Q: What does r2SCAN give for the (1 1 -1) surface plane of Na2TiNbSi2O12P [Cc] (remark: may be polar)?
A: The surface energy σ is 1.0 J/m2.

Task: estimate the r2SCAN result for the (001) surface of MgZnS2 [P-4m2].
Answer: surface energy σ 0.7 J/m2

Q: What does r2SCAN give for the (0001) surface plane of SnZnY [P63/mmc]?
A: The surface energy σ is 1.3 J/m2.

Task: estimate the r2SCAN result for the (1 1 0) surface plane of CALYO [I4mm].
Answer: surface energy σ 1.5 J/m2

Q: What does r2SCAN give for the (0 1 1) surface plane of Ga4Mg7Sr3 [Immm]?
A: The surface energy σ is 0.7 J/m2.

Q: What does r2SCAN give for the (11-20) surface plane of rhombohedral perovskite lanthanum gallate?
A: The surface energy σ is 1.2 J/m2.

Task: estimate the r2SCAN result for the (4 0 -1) surface plane of Sn2Hg2Ba [C2/m].
Answer: surface energy σ 0.5 J/m2

Q: What does r²SCAN+rVV10 give for the (1 1 2) surface plane of Cu2BaKTe4 [I4mm]?
A: The surface energy σ is 0.5 J/m2.